1. diamond cubic silicon [Fd-3m], Ni–Al complex (Ni$_{i}$–Al$_{Si}$), charge 0, spin 1/2, about Cs symmetry, nucleus: Ni with 5 Si at 2.31 to 2.38 Å and 1 Al at 2.36 Å, part of the defect and with the most spin: PBEsol on HSE06 geometries (remark: transition-metal guests' couplings missed their lab check; the orbital term is left out, and may be large) axial ⁶¹Ni hyperfine coupling b (A∥ = a + 2b) 15.5 MHz
2. monoclinic hafnium oxide [P2$_{1}$/c], Ni interstitial, charge +3, spin 1/2, about C1 symmetry, nucleus: Ni with 4 O at 1.83 Å and 2 Hf at 2.56 to 2.61 Å, part of the defect and with the most spin: DD-PBE0 on HSE06 geometries (remark: transition-metal guests' couplings missed their lab check; the orbital term is left out, and may be large) axial ⁶¹Ni hyperfine coupling b (A∥ = a + 2b) -67.2 MHz
3. 4H-SiC [P63mc], Ni on Si's site, 4H polytype, charge -1, spin 3/2, on the hexagonal site of Si, about C3v symmetry, nucleus: Ni with 4 C at 1.97 to 1.99 Å, part of the defect and with the most spin: hybrid DFT (HSE06) (remark: transition-metal guests' couplings missed their lab check; the orbital term is left out, and may be large) axial ⁶¹Ni hyperfine coupling b (A∥ = a + 2b) 0.17 MHz